At the MACE-MPA-0 (machine-learned potential) level, Al₂InSc₂N₅ [R3̄m] (uniaxially strained by +2% along [0001], zero transverse strain) shows a wavenumber of the lowest-lying optical phonon at the Brillouin zone centre (negative if imaginary) of 88.35 cm^-1.
According to DFT (PBE), Sc₂Ca₂CAs₂ [P6̄m2] (+2.4% strain applied along the [0001] axis) has a wavenumber of the lowest-lying optical phonon at the Brillouin zone centre (negative if imaginary) of 73.90 cm^-1.
According to DFT-LDA, AlBAs₂ [P6̄m2] has a wavenumber of the lowest-lying optical phonon at the Brillouin zone centre (negative if imaginary) of -224.2 cm^-1.
According to PW91, zinc-blende CdTe [F4̄3m] (-1.6% strain applied along the [001] axis) has a wavenumber of the lowest-lying optical phonon at the Brillouin zone centre (negative if imaginary) of 142.0 cm^-1.
At the MACE-MPA-0+D3(BJ) (machine-learned potential) level, Zn4SSe3 [R3m] shows a wavenumber of the lowest-lying optical phonon at the Brillouin zone centre (negative if imaginary) of 42.12 cm^-1.
According to PET-OMat-S+D3(BJ) (machine-learned potential), AlGaAsSb [R3m] ([0001], [11̄00] shear strain component = +6.75%) has a wavenumber of the lowest-lying optical phonon at the Brillouin zone centre (negative if imaginary) of 45.82 cm^-1.
At the GFN1-xTB (tight binding) level, Ge₅C₃ [P3m1] shows a wavenumber of the lowest-lying optical phonon at the Brillouin zone centre (negative if imaginary) of 37.99 cm^-1.
According to MACE-MPA-0 (machine-learned potential), CuInO [Cmme] has a wavenumber of the lowest-lying optical phonon at the Brillouin zone centre (negative if imaginary) of -37.11 cm^-1.
Experiment gives BeF2 (amorphous) a refractive index of 1.3 (at 1-1.5 um wavelength). At the DFT (PBEsol) level, quartz-type BeF₂ [P3₁21] shows a wavenumber of the lowest-lying optical phonon at the Brillouin zone centre (negative if imaginary) of 84.56 cm^-1, an average electronic part of the relative permittivity of 1.816, a directionally averaged long-wavelength refractive index of 1.348 and a signed birefringence (nε − nω) of 0.003.
At the MACE-MPA-0 (machine-learned potential) level, NbYO₄ [Cmmm] (at a pressure of 4.5 GPa) shows a wavenumber of the lowest-lying optical phonon at the Brillouin zone centre (negative if imaginary) of -182.0 cm^-1.
According to DFT (PBEsol), ThOs2B2 [Fddd] (+1% biaxial strain in the (010) plane) has a wavenumber of the lowest-lying optical phonon at the Brillouin zone centre (negative if imaginary) of 59.35 cm^-1.
According to DFT (PBEsol), HfZr2S6 [P-3m1] has a wavenumber of the lowest-lying optical phonon at the Brillouin zone centre (negative if imaginary) of 38.85 cm^-1.
When unstrained AlN (P63mc) is measured, the electronic permittivity is 4.6. When unstrained AlN (wurtzite, P63mc) is measured, the refractive index is 2.15 (300 K, infrared). According to r2SCAN meta-GGA, w-AlN (ε_biax = +1.5% in the (0001) plane) has a wavenumber of the lowest-lying optical phonon at the Brillouin zone centre (negative if imaginary) of 254.8 cm^-1, an average electronic part of the relative permittivity of 4.236, a directionally averaged long-wavelength refractive index of 2.058 and a signed birefringence (nε − nω) of 0.039.
According to PET-OMat-S (machine-learned potential), Ni₃Pd₃GeSi₂ [P6̄] has a wavenumber of the lowest-lying optical phonon at the Brillouin zone centre (negative if imaginary) of 104.5 cm^-1.
According to PET-OMat-S (machine-learned potential), ordered Cd₀.₅Zn₂.₅P₂ [P4̄2m] has a wavenumber of the lowest-lying optical phonon at the Brillouin zone centre (negative if imaginary) of -58.74 cm^-1.
At the PET-OMat-S (machine-learned potential) level, BiPCr₂O₆ [R3] (remark: not the ground state) shows a wavenumber of the lowest-lying optical phonon at the Brillouin zone centre (negative if imaginary) of 113.1 cm^-1.
According to revPBE, half-Heusler BiNiY (ε_biax = +3% in the (001) plane) has a wavenumber of the lowest-lying optical phonon at the Brillouin zone centre (negative if imaginary) of 130.8 cm^-1.
According to PET-OMat-S (machine-learned potential), FeCrBAs [Pmn2₁] has a wavenumber of the lowest-lying optical phonon at the Brillouin zone centre (negative if imaginary) of 120.4 cm^-1.
According to DFT (PBEsol), LiYS2 [R-3m] has a wavenumber of the lowest-lying optical phonon at the Brillouin zone centre (negative if imaginary) of 164.8 cm^-1, an average electronic part of the relative permittivity of 6.187, a directionally averaged long-wavelength refractive index of 2.487 and a signed birefringence (nε − nω) of -0.220.
According to DFT (PBE), a freestanding sheet of TaS₂ has a wavenumber of the lowest-lying optical phonon at the Brillouin zone centre (negative if imaginary) of 216.6 cm^-1.
At the r2SCAN meta-GGA level, In2GaAlN4 [P-4m2] shows a wavenumber of the lowest-lying optical phonon at the Brillouin zone centre (negative if imaginary) of 99.06 cm^-1.
According to PET-OMAD-S (machine-learned potential), As₃Sb [Pm] has a wavenumber of the lowest-lying optical phonon at the Brillouin zone centre (negative if imaginary) of 74.60 cm^-1.
According to DFT (PBEsol), sulvanite Cu3NbS4 [P-43m] (-1% uniaxial strain along [001]) has a wavenumber of the lowest-lying optical phonon at the Brillouin zone centre (negative if imaginary) of 89.78 cm^-1.
As measured, unstrained TiBaO3 (P4mm) has an electronic permittivity of 5.76 (approximate, square of visible refractive index 2.4). As measured, unstrained TiBaO3 (perovskite, P4mm) has a refractive index of 2.4. As measured, unstrained TiBaO3 (tetragonal, P4mm) has a size of the birefringence of 0.055 (single crystal, at 589 nm, 298 K). According to DFT (PBEsol), tetragonal perovskite TiBaO₃ (+2% biaxial strain parallel to (001), zero out-of-plane strain) has a wavenumber of the lowest-lying optical phonon at the Brillouin zone centre (negative if imaginary) of -224.2 cm^-1, an average electronic part of the relative permittivity of 6.264, a directionally averaged long-wavelength refractive index of 2.503 and a signed birefringence (nε − nω) of -0.139.
At the SevenNet-0 (machine-learned potential) level, ordered Hg₀.₅Zn₀.₅S [P3m1] shows a wavenumber of the lowest-lying optical phonon at the Brillouin zone centre (negative if imaginary) of 23.42 cm^-1.
At the PET-OMat-S (machine-learned potential) level, Cu₃Fe₃Se₄ [Cm] shows a wavenumber of the lowest-lying optical phonon at the Brillouin zone centre (negative if imaginary) of 51.96 cm^-1.
At the PET-OMat-S (machine-learned potential) level, Pt3NiGeSi3 [Pm] shows a wavenumber of the lowest-lying optical phonon at the Brillouin zone centre (negative if imaginary) of 44.04 cm^-1.
At the MACE-MPA-0 (machine-learned potential) level, VHf₃CN₃ [Amm2] shows a wavenumber of the lowest-lying optical phonon at the Brillouin zone centre (negative if imaginary) of 91.38 cm^-1.
At the DFT (PBEsol) level, Al₂YSi₂ [P3̄m1] (at a pressure of 4 GPa) shows a wavenumber of the lowest-lying optical phonon at the Brillouin zone centre (negative if imaginary) of 160.0 cm^-1.
According to DFT (PBE), L12 Al₃Sc (ε_biax = +0.75% in the (001) plane) has a wavenumber of the lowest-lying optical phonon at the Brillouin zone centre (negative if imaginary) of 224.3 cm^-1.
At the MACE-MPA-0 (machine-learned potential) level, LiBiO3 [R-3] shows a wavenumber of the lowest-lying optical phonon at the Brillouin zone centre (negative if imaginary) of 81.99 cm^-1.
At the MACE-MPA-0+D3(BJ) (machine-learned potential) level, SnZrHf₂S₈ [P2/m] shows a wavenumber of the lowest-lying optical phonon at the Brillouin zone centre (negative if imaginary) of 25.69 cm^-1.